Simulation summary

Crystal	Symmetry	Case	Method	Remark	Result
a shorted capacitor of wurtzite Al0.67Sc0.33N (0001) between Al(111) electrodes	-	8 cation planes thick, ordered alloy with zigzag chains of the rarer cation, fcc Al strained to fit the film, abrupt single-domain model, with 1/3 N removed and 1/3 O added for each outermost cation at its top interface	PBEsol on r2SCAN+rVV10 geometries	not checked against measurements; an electrode reconstructed	energy of the up-polarized state relative to the down-polarized state 0.26 J m-2
clean Mo(110) surface	-	reaction Si(nPr)(OMe)3 → Si(nPr)(OMe)2* + OMe* (Si(nPr)(OMe)3 = trimethoxy(propyl)silane), supercell area of 1.12 nm²	RPBE//r2SCAN+rVV10	r2SCAN+rVV10 missed its lab check on barriers; a lower path may exist	energy of the transition state with respect to the separated reactants 0.34 eV; maximum barrier from a local minimum on the reaction path 0.02 eV
anatase titanium dioxide	I4₁/amd, No. 141	point defect Mn_{Ti}, μi = μi(pure element) for every species	HSE	a hybrid suits this metal reservoir poorly; not checked against measurements	formation energy (EF = Eg/2) 4.66 eV; most stable charge state with the Fermi level at midgap 0.00 e; defect formation energy of the +3 charge state for EF at the valence band edge 3.02 eV; defect formation energy of the +2 charge state for EF at the valence band edge 3.44 eV; defect formation energy of the +1 charge state for EF at the valence band edge 3.93 eV; defect formation energy of the 0 charge state for EF at the valence band edge 4.66 eV
gaseous MoCl4(NCMe)2	-	NCMe: acetonitrile	PBE0-D3(BJ)	-	d_Mo-Cl (central atom-ligand bond) 2.331 Å; d_Mo-N (central atom-ligand bond) 2.105 Å; IAO partial charge of the central Mo atom 1.22 e; net Bader charge on the Mo center 2.09 e